According to r2SCAN+rVV10, the reaction F(g) → F(surface) on F adsorbed on clean Rh(111), coverage 5.4 nm⁻² (0.75 nm^2 surface supercell) (remark: this method missed its lab check; r2SCAN+rVV10's magnetism here may be an artefact) has a mean reaction energy between zero coverage and this coverage of -3.67 eV.